baddeleyite (ZrO2), Zr-site Cr (CrZr), charge -1, spin 3/2, about C1 symmetry, nucleus: Cr with 6 O at 1.93 to 2.23 Å, part of the defect and with the most spin
functional: hybrid DFT (HSE06)
remark: transition-metal guests' couplings missed their lab check; the orbital term is left out, and may be large
weakest principal component of the chromium-53 hyperfine interaction: 29.2 MHz
intermediate-magnitude principal value of the ⁵³Cr hyperfine tensor: 32.3 MHz
largest-magnitude principal HFCC Aii(⁵³Cr): 33.3 MHz
core-polarization contribution to the ⁵³Cr isotropic hyperfine constant: 55.7 MHz